DFT results

Formula  Symmetry  Functional  Result
NiNp3O12Rb2  C2/m, no. 12  r²SCAN+U  μ_Ni 1.68 Bohr magnetons
Ge6TaV2  C222, no. 21  r²SCAN  μ_V 0.45 Bohr magnetons
F8NaSr2U  I4/mmm, no. 139  r²SCAN+U  μ_U 2.57 Bohr magnetons
Ce2F12Fr5  C2/m, no. 12  r²SCAN+U  μ_Ce 0.49 Bohr magnetons
Nb6VPt  Pm-3  r²SCAN  μ_V 1.31 Bohr magnetons
CuNp3O12Tl2  P-1, no. 2  r²SCAN+U  μ_Cu 0.69 Bohr magnetons
CuHfZnZr  P4mm, no. 99  r²SCAN  μ_Cu 0.08 Bohr magnetons
At2Eu2Se  R-3m, no. 166  r²SCAN+rVV10  μ_Eu 6.88 Bohr magnetons; μ_Se -0.07 Bohr magnetons; μ_At -0.04 Bohr magnetons